Calculated properties

Calculations on a surface Ni atom (bonded to 9 Ni, and to Cl of the adsorbate; level with the adsorbate-free surface's top heavy atom; one of 3 alike) beside the adsorbed product of the step MoO2Cl2 → MoO2Cl* + Cl* on clean (111) surface of nickel (coverage 1.20 × 10¹⁴ cm⁻²) with RPBE ΔSCF on r²SCAN+rVV10 geometries (remark: its lab check passed, but had no case like this; its calibration, in a metal, may not carry over; the product may have lower forms; about the mean of a spin-split line) yield a Ni 2p3/2 BE (vs. E_F, one-point calibration to experiment) of 851.83 eV.